Crystal  Symmetry  System  Functional  Result
sinoite (Si2N2O)  -  +2% biaxial strain in the (100) plane  CHGNet 0.3.0 (machine-learned potential)  strain energy 8.313 meV/atom; avg. in-plane stress (+ = tension) 5.312 GPa
monoclinic Zn4CdO5  Cm  +0.8% biaxial strain in the (001) plane  DFT (PBEsol)  strain energy 0.536 meV/atom; avg. in-plane stress (+ = tension) 0.921 GPa
rhombohedral NbTaNa2O6  R3  +2% biaxial strain in the (0001) plane  CHGNet 0.3.0 (machine-learned potential)  strain energy 5.528 meV/atom; avg. in-plane stress (+ = tension) 3.481 GPa
trigonal AlInN2  P3m1  -2% biaxial strain in the (0001) plane  DFT (PBE)  strain energy 10.61 meV/atom; avg. in-plane stress (+ = tension) -6.532 GPa
CuAu-I ordered InGaAs2  -  +1% biaxial strain in the (001) plane  DFT (PBEsol)  strain energy 1.348 meV/atom; avg. in-plane stress (+ = tension) 0.865 GPa
orthorhombic Rb5Cl3Br2  Immm  +1% biaxial strain in the (001) plane, other dimensions held  DFT (PBEsol)  strain energy 0.309 meV/atom; avg. in-plane stress (+ = tension) 0.343 GPa
Cr2O3  R-3c  -1% biaxial strain in the (0001) plane  CHGNet 0.3.0 (machine-learned potential)  strain energy 1.755 meV/atom; avg. in-plane stress (+ = tension) -2.652 GPa
tetragonal SnSi4Ge5  I-4  +1% uniaxial strain along [100]  PET-OMat-S (machine-learned potential)  strain energy 0.652 meV/atom; uniaxial normal stress (compression negative) 0.930 GPa